rev-vdW-DF2//r2SCAN+rVV10 run on amorphous SiO2 with 4.1 F per nm², etch step (*O)2SiF2 + HCl(g) → (*O)SiClF2 + *OH (HCl breaking the Si-O back bond; once the site has reacted with 1 HF), at the Si that starts bonded to F at 1.56, F at 1.57, O at 1.60 and O at 1.60 Å, whose 1.60 Å bond breaks, 1.45 nm² cell (remark: r2SCAN+rVV10 missed its lab check on barriers; one patch of a glass that a learned potential made; one site of one small amorphous model; the surface is metastable, as it has a lower form) finished: E(TS) − E(adsorbed reactants) = 1.24 eV, ETS (relative to separated reactants) = 1.01 eV, reverse activation barrier = 0.88 eV, overall energy barrier (largest rise from any state to a later one) = 1.24 eV